1. Hf1 O8 Ti2 W1 (Cm), +4.5% uniaxial strain along [010], other dimensions held: GGA-PBEsol density of states within about 0.4 eV of the Fermi level 0.335 states/eV per atom, energy relative to the unstrained cell 27.22 meV/atom, uniaxial stress, positive in tension 14.35 GPa
2. Hf2 N4 Nb1 Ta1 (P3m1), P3m1 order with 20% unlike pairs: BLYP density of states within about 0.4 eV of the Fermi level 0.268 states/eV per atom
3. Al4 C5 Hf1 Zr1 (R3m), -1% biaxial strain in the (0001) plane: GGA-PBE density of states within about 0.4 eV of the Fermi level 0.154 states/eV per atom
4. quadruple perovskite CaCu3Ru4O12: GGA-PBEsol density of states within about 0.4 eV of the Fermi level 0.803 states/eV per atom, largest spin moment on one atom 0.001 μB
5. Ti2SnMoS8 (P3m1): optB88-vdW density of states within about 0.4 eV of the Fermi level 0.310 states/eV per atom
6. O8 V3 W1 (Pmmm): LAK density of states within about 0.4 eV of the Fermi level 0.346 states/eV per atom, spin polarisation near the Fermi level 87.30 %, largest spin moment on one atom 1.654 μB
7. Ge6 Ti9 Zr1 (Amm2), at 6 GPa: GGA-PBEsol density of states within about 0.4 eV of the Fermi level 0.681 states/eV per atom
8. Mo3ReS8 (Pmm2), +0.5% uniaxial strain along [100]: GFN1-xTB (tight binding) density of states within about 0.4 eV of the Fermi level 0.236 states/eV per atom
9. C3 Hf1 Mo1 Ta1 (C2/c): r²SCAN density of states within about 0.4 eV of the Fermi level 0.378 states/eV per atom
10. MnPt3Ni2 (P2/m): GGA-PBEsol density of states within about 0.4 eV of the Fermi level 1.324 states/eV per atom, spin polarisation near the Fermi level 20.58 %, largest spin moment on one atom 3.322 μB
11. C3 Ta2 Zr1 (C2/m): revPBE density of states within about 0.4 eV of the Fermi level 0.289 states/eV per atom
12. Mo5 N6 Ta1 (C2/m), at 4 GPa: GGA-PBE density of states within about 0.4 eV of the Fermi level 0.442 states/eV per atom
13. S4 V3 (P6_3/m), +1.6% uniaxial strain along [11-20], other dimensions held: r²SCAN density of states within about 0.4 eV of the Fermi level 0.516 states/eV per atom, energy relative to the unstrained cell 1.710 meV/atom, uniaxial stress, positive in tension 2.088 GPa
14. Al12 Ti1 (Im-3): GGA-PBE density of states within about 0.4 eV of the Fermi level 0.542 states/eV per atom
15. O4 Zn3 (Fd-3m), +1.2% biaxial strain in the (111) plane: RPBE density of states within about 0.4 eV of the Fermi level 0.877 states/eV per atom, energy relative to the unstrained cell 2.087 meV/atom, mean in-plane stress, positive in tension 2.190 GPa
16. Li3 Nb1 O8 V3 (C2/m): GGA-PBEsol density of states within about 0.4 eV of the Fermi level 0.450 states/eV per atom, spin polarisation near the Fermi level 11.74 %, largest spin moment on one atom 1.514 μB
17. Al2 C4 Hf3 Nb3 (P3m1): PBE+SOC density of states within about 0.4 eV of the Fermi level 0.323 states/eV per atom
18. NbTi3O8 (C2/m), -2.4% biaxial strain in the (100) plane: BLYP (remark: doubtful: the average over energy may be far from the value at the Fermi level itself, and can even change the other way) density of states within about 0.4 eV of the Fermi level 0.338 states/eV per atom
19. O4 Ti1 V1 (I-4m2), started as Imm2: GGA-PBEsol density of states within about 0.4 eV of the Fermi level 0.446 states/eV per atom, spin polarisation near the Fermi level 83.77 %, largest spin moment on one atom 0.714 μB, energy relative to the P-421m structure 14.22 meV/atom
20. W4GaSe8 (F-43m), on the lattice of W4GaS8: GGA-PBE (remark: doubtful: the average over energy may be far from the value at the Fermi level itself, and can even change the other way) density of states within about 0.4 eV of the Fermi level 0.372 states/eV per atom
21. Bi5SbAs6 (Cm): GGA-PBE density of states within about 0.4 eV of the Fermi level 0.216 states/eV per atom
22. Cs2Ag8Te3Se3 (Pmm2): r²SCAN density of states within about 0.4 eV of the Fermi level 0.371 states/eV per atom
23. Bi1 Pd1 (Cmc2_1): revPBE density of states within about 0.4 eV of the Fermi level 0.459 states/eV per atom
24. Ti3MoSi2C6 (C2), +2% biaxial strain in the (001) plane: MS2 density of states within about 0.4 eV of the Fermi level 0.445 states/eV per atom
25. Hf1 Se4 V1 (Pc): GGA-PBEsol density of states within about 0.4 eV of the Fermi level 0.441 states/eV per atom, spin polarisation near the Fermi level 70.04 %, largest spin moment on one atom 1.317 μB
26. Hf1 O8 Si2 Ta1 (C2/m): rVV10 density of states within about 0.4 eV of the Fermi level 0.087 states/eV per atom
27. NbSiCSn (Cm), on the lattice of GeSiCSn: r²SCAN density of states within about 0.4 eV of the Fermi level 0.409 states/eV per atom
28. Nb1 O4 V1 (Pc), -1.6% biaxial strain in the (001) plane: GGA-PBEsol density of states within about 0.4 eV of the Fermi level 0.410 states/eV per atom, spin polarisation near the Fermi level 70.07 %, largest spin moment on one atom 1.612 μB, energy relative to the unstrained cell 6.823 meV/atom, mean in-plane stress, positive in tension -5.997 GPa
29. C7 Nb3 Ta4 (R3m), +1% biaxial strain in the (0001) plane: GGA-PBEsol density of states within about 0.4 eV of the Fermi level 0.332 states/eV per atom, energy relative to the unstrained cell 4.234 meV/atom, mean in-plane stress, positive in tension 6.139 GPa
30. C8 Hf1 Ti5 W2 (C2/m): GGA-PBE density of states within about 0.4 eV of the Fermi level 0.277 states/eV per atom, shear modulus (Hill average) 199.1 GPa, Young's modulus (Hill average) 481.0 GPa, Poisson's ratio (Hill average) 0.208, longitudinal speed of sound in a polycrystal 7.883 km/s, transverse speed of sound in a polycrystal 4.786 km/s
31. RuPtCu2Al8 (C222), -0.75% biaxial strain in the (001) plane: GGA-PBE density of states within about 0.4 eV of the Fermi level 0.422 states/eV per atom
32. Re1 S2 Se2 W1 (P3m1): LDA density of states within about 0.4 eV of the Fermi level 0.456 states/eV per atom, largest spin moment on one atom 0.001 μB